Calculated properties

- amorphous InGaZnO_x (In/Ga/Zn molar ratio 4/1/1), O atom (bonded to 4 In; 3.27 Å from the defect) at interstitial H (charge -1; as H on metal; nearest metals In at 1.8 Å, In at 2.1 Å, Zn at 2.2 Å, Zn at 2.8 Å and Ga at 3.0 Å): r²SCAN (remark: such values missed their lab check; a learned potential made the glass; the structure isn't a minimum in HSE06; usually not the lowest form at this charge) oxygen-17 quadrupolar coupling C_Q -2.68 MHz, asymmetry η_Q of the quadrupole coupling tensor 0.36
- reaction of adsorbed Ni(CH₂CHCH₂) with adsorbed H to give adsorbed Ni and adsorbed CH₃CHCH₂ on Al/Ni-terminated NiAl(110): rev-vdW-DF2 (remark: this method missed its lab check; the saddle is only one stage's, and another may be higher; DFT didn't follow the whole path) reaction barrier referenced to the separately adsorbed reactants 1.09 eV